Computed values

When an O atom (bonded to 2 In, 1 Ga and 1 Zn; 3.28 Å from the defect) at an O vacancy (charge +2; the missing O was bonded to 2 In and 1 Ga; nearest metals In at 1.9 Å, In at 2.5 Å, Ga at 2.7 Å, Ga at 3.4 Å and In at 3.8 Å) in InGaZnO4 (amorphous, low density, 4.75 g/cm³) is calculated with r2SCAN (remark: not checked against measurements; a learned potential made the glass; without the cell's charged background, about 0.2 eV higher per unit of positive charge; with the core hole its sign may differ), the initial-state O 1s core-level shift (CLS) from the mean O binding energy in the defect-free film is 0.89 eV and the O 1s binding energy shift in the initial-state approximation, relative to the same atom without the defect is 0.45 eV.